First-principles data

PBEsol with a finer k-mesh on r²SCAN+rVV10 geometries predicts that a short-circuited W(110)/Hf0.5Zr0.5O2(001)/W(110) capacitor with a polar Pca2_1 film (8 cation planes thick, ordered alloy, bcc W strained to fit the film, abrupt single-domain model, polarization counted from cubic fluorite, with Y in place of all the outermost cations and 1/2 O removed for each outermost cation at its top interface, at the top electrode) (remark: the same calculation in r2SCAN+rVV10 missed its lab check; includes any change in the interface's bonding) has a Δφ_Bn on switching P from pointing toward the electrode to pointing away from it of 1.43 eV.
B2GP-PLYP-D3(BJ)//ωB97X-D3(BJ) predicts that the gas-phase dissociative ionization e⁻ + MoO(OEt) → MoO⁺ + OEt + 2 e⁻ (remark: not checked against measurements; a ground state's spin is unsure; a structure keeps a stray imaginary mode) has a thermodynamic threshold energy at 0 K of 12.05 eV.
LAK on r²SCAN geometries gives an O atom (bonded to 1 In and 2 Ga at 1.85 to 2.12 Å) in low-density amorphous InGaZnO4 (5.53 g/cm³) (defect-free quenched configuration #7) (remark: such values missed their lab check; a learned potential made the glass) a ¹⁷O quadrupole coupling constant (C_Q) of 5.31 MHz.
rev-vdW-DF2//r²SCAN+rVV10 gives the reaction Al* + 3 F* + 3 CH4(g) → Al vacancy + Al(CH3)3(g) + 3 HF(g) at a top Al atom (originally bonded to 3 O and 3 F) on fluorinated α-Al2O3(0001), θ(F) = 15.3 nm⁻² (in-plane supercell area: 1.37 nm2) (remark: r2SCAN+rVV10 missed its lab check on which materials etch) a total reaction energy per atom removed of 9.74 eV.
r²SCAN+rVV10 on rescaled rev-vdW-DF2 geometries gives one aluminum atom incorporated at the ruthenium lattice site 4.2 Å below the ruthenium/silicon-terminated (110) surface of RuSi with the CsCl-type structure (remark: the same calculation in rev-vdW-DF2 missed its lab check on pure metals) a substitution energy E_sub (Al on the Ru site, elemental solid reference states) of 2.58 eV.
r²SCAN+rVV10 gives a Cl atom (bonded to Mo, and to Hf of the surface; accepting an H bond from O) of intact adsorbed MoOCl4 on amorphous HfO2 with 6.7 OH per nm² (coverage 0.84 per nm²) (remark: one small patch, and a learned potential made the glass; at best metastable, as a reacted form is lower; a bond of the surface opens) a Cl–Mo bond length of 2.57 angstrom, a distance from adsorbate Cl to the bonded surface Hf atom of 2.86 angstrom, a H-to-acceptor distance in the hydrogen bond received from oxygen of 2.35 angstrom and a height above the topmost non-hydrogen atom of the adsorbate-free surface of -0.9 angstrom.
r2SCAN predicts that an additional Cu atom in phosphosilicate glass (PSG) containing one P atom for every eight Si atoms (charge state +1, averaged over the lowest-energy site in each cell) (remark: the glass is a bond-switching model) has an atoms-in-molecules (AIM) charge on Cu of 0.76 e and a M_tot of 0 μB.
a mean-field microkinetic model on rev-vdW-DF2 (worse than guessing on published processes) predicts that RuAl-on-RuAl(100) thermal ALD (Al-terminated starting surface, Ru(CO)5 pulse then AlH(CH3)2 pulse) (doses: 10 Pa for 2 s then 100 Pa for 10 s, with 5 s purges) (remark: this model missed its lab check; growth from the precursor alone may be false; the model has no sink for the precursor's carbon, so any that stays limits growth; some by-products' volatility is assumed; the cycles deposit an excess of the co-reactant's metal, with solid Al2O3 favoured; the co-reactant alone keeps depositing its own metal) has a net growth per cycle of aluminum at a deposition temperature of 300 °C of 14 atoms/nm² and a net growth per cycle of ruthenium at a deposition temperature of 300 °C of 0.00 atoms/nm².
r²SCAN-D4/SMD//B3LYP-D4 gives F⁻-mediated splitting of Si(GeH3)2(OH)-GeH3 (SiGe model cluster) at its Si–Ge bond under aqueous conditions (1 M etchant, 3 more waters treated explicitly, associative channel) (remark: this method missed its lab check; no saddle was found, so a constrained structure stands in for it) a Gibbs free energy change ΔG on going from the separated reactants to the second TS (Si–Ge scission) at 25 °C of 43.0 kJ mol⁻¹.
r2SCAN gives Au on Si's site at the Lomer edge dislocation in Si (Fd-3m) (Burgers vector 1/2⟨110⟩, line along ⟨110⟩, glide plane (001), core structure: 5/7 ring, one defect per 15.4 Å of line) (remark: not checked against measurements; the crystal between the cell's cores is strongly sheared) a 0/-1 charge-state transition energy at the dislocation core, referenced to the bulk valence band edge of 0.30 eV, an ε(+1/0) − E_VBM in the bulk of 0.14 eV and an ε(0/-1) − E_VBM in the bulk of 0.50 eV.
r²SCAN+rVV10//rev-vdW-DF2 gives BH2Br on Mo(110) (remark: the same calculation in rev-vdW-DF2 missed its lab check on binding energies; some starts fell apart, so it may be short-lived) a Gibbs adsorption energy within the harmonic approximation at 200 °C and 10 Pa of -1.91 eV, a Gibbs adsorption energy within the harmonic approximation at 300 °C and 10 Pa of -1.65 eV and a Gibbs adsorption energy within the harmonic approximation at 400 °C and 10 Pa of -1.39 eV.
TASK on r²SCAN geometries gives the I_1 stacking fault on (0001) in hexagonal zinc monoxide (ZnO) (P6_3mc) (ε_⊥ = +3% (tension positive), energies as enthalpies at the resulting constant normal stress, period 51 Å) (remark: not checked against measurements) a calculated BGN of 0.020 eV, a valence band maximum relative to that of the perfect crystal of 0.010 eV and a conduction band minimum relative to that of the pristine bulk of -0.010 eV.
HSE06 (partly with r²SCAN force constants) + T-matrix gives a K atom occupying a Ga lattice site (K_Ga) in gallium monoarsenide (GaAs) (q = -2, K displaced from the lattice site after relaxation) (remark: not checked against measurements; the defect's scattering is probably a little low; a weak resonance can come from the cell's size; from a small supercell, whose images affect the defect strongly; rough, as an atom is too loosely held to be harmonic) a phonon frequency at the scattering resonance of 1.3 THz.
RPBE + harmonic transition-state theory gives migration of the N interstitial in cubic cobalt metal (Co) (Fm-3m) (ferromagnetic, NH3 and H2 partial pressures of 1 bar each, assuming a dilute solution and no compound formation) (remark: this method missed its lab check on diffusivities) a common logarithm of the permeability coefficient in atoms per metre per second at 100 °C of -12.2, a common logarithm of the permeability coefficient in atoms per metre per second at 400 °C of 3.9 and a common logarithm of the permeability coefficient in atoms per metre per second at 800 °C of 11.6.
r²SCAN+rVV10 predicts that a freestanding (001)-oriented ZrO2 thin film 6 cation layers thick, cut from the ferroelectric orthorhombic Pca2_1 phase (polar c axis, bare surfaces, positive and negative faces defined by the polarization before relaxation) (remark: not checked against measurements; the film left that phase as it relaxed, and what it became depends on the search) has a mean d(M–O_2c) at the P⁻ surface of 2.03 angstrom, a mean Bader charge on O atoms coordinated to 2 cations on the negatively poled surface of -1.27 e, a mean d(M–O_3c) at the P⁻ surface of 2.10 angstrom and a mean Bader charge on O atoms coordinated to 3 cations on the negatively poled surface of -1.33 e.
harmonic transition-state theory on RPBE//rev-vdW-DF2 gives surface decomposition of WCl6* to WCl5* + Cl* on the Si termination of tetragonal-phase WSi2(112) (remark: the barrier may be too low, as DFT didn't follow the whole path) a log10 of the forward rate constant in s⁻¹ at 200 °C of 12.9, a log10 of the forward rate constant in s⁻¹ at 300 °C of 12.8, a log10 of the forward rate constant in s⁻¹ at 400 °C of 12.8, a 300 °C reverse rate constant per site at unit coverages, log10(k/s⁻¹) of 3.8 and a common logarithm of the reaction probability per molecule striking the surface from the gas at 300 °C of 0.0.
transition-state theory on optB88-vdW//r²SCAN+rVV10 predicts that the reaction O-[C3H9Si]* + MoO2Cl2 → O-MoOCl2(O[C3H9Si])* at a full inhibitor layer of (dimethylamino)trimethylsilane (bound by SiMe3(NMe2) + H* → SiC3H9* + C2H7N; 3.4 per nm²), less one molecule per cell, on amorphous TiO2 with 4.1 OH per nm² (1.46 nm² cell, gas at 10 Pa) (remark: not checked against measurements; one patch of a glass that a learned potential made; the product can fall back, so it assumes a further step that takes 1 s; with estimated vibrations) has a log10 of the site-normalized net reaction rate in s⁻¹ at 250 °C, with competing channels neglected of -8.4, a log10 of the site-normalized net reaction rate in s⁻¹ at 400 °C, with competing channels neglected of -8.4 and a log10 of the site-normalized net reaction rate in s⁻¹ at 550 °C, with competing channels neglected of -9.5.
ωB97M-V//ωB97X-D3(BJ) predicts that gaseous (CH2SiH2)2 (name: 1,3-disilacyclobutane) has a vertical IE of 9.81 eV and an adiabatic IE of 9.14 eV.
rev-vdW-DF2 predicts that MeOH adsorbed on bare θ-TaN(0001), ending in Ta (coverage 1.12 per nm², intact) (remark: the surface is metastable, as it has a lower form; at best metastable, as a reacted form is lower in r2SCAN+rVV10) has a shortest bond from adsorbate O to surface Ta of 2.21 angstrom.
B2GP-PLYP-D3(BJ)//ωB97X-D3(BJ) gives the dissociation of gaseous NCl into N and Cl atoms (remark: not checked against measurements) a ΔE_diss(0 K) of 2.65 eV.
PBE0-D3(BJ) on r²SCAN+rVV10 geometries gives the reaction Si-O + HCl → Si-Cl + H-O of one molecule with one Si-O bond in amorphous SiO2 containing one OH for every six silicon atoms (simulated as Si36O75H6) (a single 1.61 Å bond, picked for its low product energy, between the attacked Si (bound to 4 O) and the leaving O (bound to 2 Si, bond angle 141°)) (remark: the same calculation in r2SCAN+rVV10 missed its lab check on reaction energies; the glass is a bond-switching model) a Δ_rE relative to the infinitely separated molecule and glass, negative if exoergic of -0.21 eV.
ωB97M-V//ωB97X-D3(BJ) gives the gas-phase dissociative ionization e⁻ + Rh(MeCp)(C2H4) → Rh(MeCp) + C2H4⁺ + 2 e⁻ (remark: not checked against measurements) a thermodynamic threshold energy at 0 K of 12.00 eV.
PBEsol on r²SCAN+rVV10 geometries gives a shorted capacitor of wurtzite Al0.67Sc0.33N (0001) between Pt(111) electrodes (6 cation planes thick, ordered alloy with zigzag chains of the rarer cation, fcc Pt strained to fit the film, abrupt single-domain model) (remark: the same calculation in HSE06 missed its lab check; the film is so thin that its interfaces distort its middle) an electron barrier height for polarization directed away from the interface of 1.66 eV, a Schottky barrier for electrons Φ_Bn (P toward the contact) of 1.86 eV, a Schottky barrier for holes Φ_Bp (P away from the contact) of 1.20 eV and an E_F − E_V at the interface that the polarisation points towards of 1.00 eV.
scalar-relativistic PBE0 gives an isolated Ge⁰–La⁰ atom pair (lowest-lying state found, central collision (b = 0), energy in the centre-of-mass frame) (remark: not checked against measurements) a distance of closest approach at 1000 eV of 0.666 angstrom and a distance of closest approach at 3000 eV of 0.4715 angstrom.